Simulation summary

We ran r²SCAN on Na₁₂Cs₂S₇ (P3̄) (remark: has imaginary modes; without LO-TO splitting) and found that its top optical phonon is 286 cm⁻¹.

We ran r²SCAN on Si₆₄Se (P4̄3m) (remark: has imaginary modes; without LO-TO splitting) and found that its top optical phonon is 506 cm⁻¹.